Relaxed structures from a DFT study of a free-standing 1.17 nm thick (10-10) film of Pd2Al3 (P-3m1); 10 atomic layers, both faces Al-terminated

They can include metastable forms, forms that only their symmetry keeps from distorting, and reference structures, such as a clean host or a free molecule. Many lattices were held, and may come from another functional.

A film (10 Al and 6 Pd atoms), relaxed in PBEsol:
16
Lattice="4.2184 0 0 0 5.1589 0 0 0 26" pbc="T T F"
Al 2.109 0.283 7.595
Pd 0 0.714 8.692
Al 0 3.242 8.85
Al 2.109 1.787 10.018
Pd 2.109 4.302 9.964
Al 0 0.002 11.15
Pd 2.109 0.797 12.414
Al 2.109 3.326 12.397
Al 0 1.832 13.603
Pd 0 4.362 13.586
Al 2.109 5.157 14.85
Pd 0 0.857 16.036
Al 0 3.371 15.982
Al 2.109 1.916 17.15
Pd 2.109 4.445 17.308
Al 0 4.876 18.405

A film (10 Al and 6 Pd atoms), relaxed in r2SCAN:
16
Lattice="4.2184 0 0 0 5.1589 0 0 0 26" pbc="T T F"
Al 2.109 0.298 7.599
Pd 0 0.722 8.675
Al 0 3.247 8.858
Al 2.109 1.788 10.014
Pd 2.109 4.299 9.959
Al 0 0.004 11.143
Pd 2.109 0.808 12.413
Al 2.109 3.332 12.401
Al 0 1.827 13.599
Pd 0 4.351 13.587
Al 2.109 5.155 14.857
Pd 0 0.86 16.041
Al 0 3.37 15.986
Al 2.109 1.912 17.142
Pd 2.109 4.437 17.325
Al 0 4.861 18.401
